reduced-density amorphous InGaZnO<sub>4</sub> (ρ = 5.53 g cm⁻³), O atom (bonded to 1 Ga and 2 Zn; 3.51 Å from the defect) at an O vacancy holding one H (charge -1; as H on metal; the missing O was bonded to 1 In and 2 Zn; nearest metals Zn at 1.2 Å, In at 1.9 Å, Zn at 2.1 Å, Ga at 3.1 Å and Zn at 3.7 Å)
functional: LAK on r²SCAN geometries
remark: such values missed their lab check; a learned potential made the glass; metals trap two of the electrons, and in HSE06 such forms are almost never as stable as charge +1; includes a lasting rearrangement of the glass
C_Q(¹⁷O): 5.03 MHz